Calculated properties

According to DFT (r2SCAN), substitutional Mg on the Co site at the coincidence-site interface of Si-terminated CoSi2(111) and Ta-terminated WC-structured TaN(0001) (one solute atom per 0.86 nm², matched at 7:12 surface cells, rotated by 10.9°, TaN strained by -2.2% and -2.2%) (remark: not checked against measurements; an idealized interface, with no sites tried inside the TaN) has a segregation energy from its most stable form, off the lattice sites beside an empty Co site, in bulk CoSi2 (negative if bound) (most stable site) of -1.47 eV.